DFT results

Crystal & Case & Method & Remark & Result \\
\hline
BP (space group F-43m) doped with C to 2.7×10²¹ cm⁻³ (6.25% substitution of B) & periodic neutral impurities, r2SCAN lattice of the undoped host, spin-orbit coupling neglected & LAK on r2SCAN geometries & the same calculation in HSE06 missed its lab check & computed energy gap change of the dopant-free host with an equal number of excess electrons in a homogeneous neutralizing background -0.023 eV; optical effective mass of the undoped host with the same number of electrons added in a jellium background 0.451 m_e; unscreened Drude plasma energy with the dopants replaced by jellium at the same free-electron density 2.86 eV \\
substitutionally doped 2H-MoS$_{2}$ (P63/mmc, Ti on Mo, site fraction 12.5%, N_Ti = 2.3×10²¹ cm⁻³) & neutral dopants periodically arranged in the layered bulk, cell fixed to the undoped r2SCAN+rVV10 one, spin-orbit interaction omitted & LAK on r2SCAN+rVV10 geometries & the same calculation in HSE06 missed its lab check & computed change in E$_{g}$ on adding as many holes to the undoped host in jellium 0.013 eV; hole optical effective mass (undoped host, same hole concentration, jellium background) 1.11 m_e; unscreened Drude plasma frequency of the pure host with equivalent jellium-compensated hole doping 2.39 eV \\
2H-stacked MoSe$_{2}$ (P63/mmc) in which antimony substitutes for 1% of the selenium atoms (impurity density 3.2×10²⁰ cm⁻³) & neutral dopants periodically arranged in the layered bulk, cell fixed to the undoped r2SCAN+rVV10 one, spin-orbit interaction omitted & LAK on r2SCAN+rVV10 geometries & the same calculation in HSE06 missed its lab check & computed change in E$_{g}$ on adding as many holes to the undoped host in jellium 0.001 eV; hole optical effective mass (undoped host, same hole concentration, jellium background) 0.945 m_e; unscreened Drude plasma frequency of the pure host with equivalent jellium-compensated hole doping 0.686 eV \\